First-principles data

Compound; Case; Functional; Remark; Result
amorphous InGaZnO4 quenched at 270 K/ps; Zn atom (bonded to 4 O at 1.95 to 2.05 Å), defect-free, quenched sample 5; r²SCAN with semicore states; "such values missed their lab check; a learned potential made the glass"; zinc-67 quadrupolar coupling C_Q 21.8 MHz
amorphous Ga-Zn oxide (Ga:Zn = 1:2); Zn atom (bonded to 4 O at 1.92 to 2.02 Å) (the lower in coupling of 2 such), defect-free, quenched sample 1; DFT-r2SCAN; "such values missed their lab check; a learned potential made the glass"; "zinc-67 quadrupolar coupling C_Q -13.1 MHz; η_Q 0.39"